## zincblende cadmium(II) selenide, (110) slab, film thickness 8.8 Å
HSE06@PBE results
calculated E_gap: 2.07 eV
measured: bulk CdSe (zincblende, F-43m): band gap 1.67 eV

## zincblende boron nitride, (110) slab, film thickness 19.1 Å
LDA results
calculated E_gap: 2.43 eV
measured: bulk BN (zincblende, F-43m): band gap 6.4 eV (300 K, indirect)

## TaVO5 (P1)
PBEsol results
calculated E_gap: 1.70 eV

## RuCo2NiSi8 (Cmmm)
optB88-vdW results
calculated E_gap: 0.00 eV

## HfSTe (P3m1), two-dimensional (2D) nanosheet, number of layers: 1
PBE+D3(BJ) results
calculated E_gap: 0.00 eV

## Ti₄C₃N (R3̄m), (112̄0) slab, film thickness 6.1 Å
r2SCAN results
calculated E_gap: 0.00 eV

## BeBrCl (Ima2)
GW (G0W0 from PBEsol) results
calculated E_gap: 8.26 eV

## NiPt₂Pd₃Si₃ (Amm2)
r2SCAN results
calculated E_gap: 0.00 eV